First-principles data

| Formula | Symmetry | Case | Method | Remark | Result |
|---|---|---|---|---|---|
| ZrNb2ReS8 | P3m1, No. 156 | -0.8% (0001) biaxial strain | vdW-DF | doubtful: a missing or small moment may come from starting with too little spin, or none | net magnetic moment μ 0.0 μB/atom |
| Ca2MgH6 | P-3m1, No. 164 | - | OFR2 | - | cell volume per atom 10 Å³ per atom |